compound & symmetry & case & theory & CBM depth below vacuum [eV] \\
\hline
Cd$_{2}$OSe(100) surface & #62 & film 9.0 angstroms in thickness & r2SCAN+D4 & 4.63 \\